First-principles data

| crystal | symmetry | system | theory | result |
|---|---|---|---|---|
| Cd$_{4}$Zn$_{3}$S$_{5}$Te$_{2}$ | R3m | (0001)-plane biaxial strain: -0.5% | GGA-PBEsol | strain energy 0.361 meV/atom; average in-plane normal stress (+ tensile, − compressive) -0.473 GPa |
| KRb3Cl4F4 | Amm2 | +3.6% shear strain between [001] and [100] | GGA-PBEsol | strain energy 0.390 meV/atom; shear stress σ$_{s}$ 0.148 GPa |